Simulation summary

| formula | symmetry | theory | remark | formation energy [eV/atom] |
|---|---|---|---|---|
| Mg2Y3Au3Zn | Amm2 | PET-OMat-S (machine-learned potential) | - | -0.7 |
| Rh<sub>5</sub>NiAl<sub>4</sub> | P4/mmm | MACE-MPA-0 (machine-learned potential) | - | -0.9 |
| Ti<sub>3</sub>N | R-3c | LDA | doubtful: it includes the strain energy of another functional's geometry | -1.2 |
| Hf<sub>3</sub>ZrPd<sub>4</sub>Ge<sub>4</sub> | Cm | HSE06 | doubtful: it includes the strain energy of another functional's geometry | -0.9 |